{"formula": "Ga2Ba3O6", "sg": "I4/mmm", "case": "under an applied pressure of 10 GPa", "xc": "SCAN", "hole mass (harmonic mean over directions) [m_e]": 1.178}